Computed values

Compound	Space group	Case	Method	Remark	Result
HfZrO4	P21	interstitial Fe, an ordered alloy	HSE06	-	distance from the Fe atom to its nearest neighbour, O (charge -1) 1.95 Å; distance from the Fe atom to its nearest neighbour, O (charge -2) 2.08 Å
Pb2ZrTiO6	R3m	Fe on Pb's site, on the 3a site with 9 O neighbours at a mean 2.77 Å	HSE06	-	distance from the Fe atom to its nearest neighbour, O (charge 0) 2.01 Å; displacement of the Fe atom from the lattice site (charge 0) 1.19 Å; distance from the Fe atom to its nearest neighbour, O (charge -1) 1.97 Å; displacement of the Fe atom from the lattice site (charge -1) 1.28 Å; distance from the Fe atom to its nearest neighbour, O (charge -2) 2.01 Å; displacement of the Fe atom from the lattice site (charge -2) 1.26 Å
ferroelectric lithium niobate	-	Fe at an interstitial site	HSE06	this charge state isn't settled	distance from the Fe atom to its nearest neighbour, O (charge +6) 1.82 Å; distance from the Fe atom to its nearest neighbour, O (charge +5) 1.80 Å; distance from the Fe atom to its nearest neighbour, O (charge -2) 2.05 Å
rhombohedral lanthanum aluminate	R-3c	Fe at an interstitial site	DD-RSH-CAM	-	distance from the Fe atom to its nearest neighbour, O (charge +3) 1.78 Å; distance from the Fe atom to its nearest neighbour, O (charge +2) 1.91 Å; distance from the Fe atom to its nearest neighbour, O (charge +1) 1.97 Å; distance from the Fe atom to its nearest neighbour, O (charge 0) 2.04 Å
HfO2 (hafnium oxide)	Pca21	Hf-site Fe	r2SCAN	this charge state isn't settled	distance from the Fe atom to its nearest neighbour, O (charge -4) 1.90 Å; displacement of the Fe atom from the lattice site (charge -4) 1.12 Å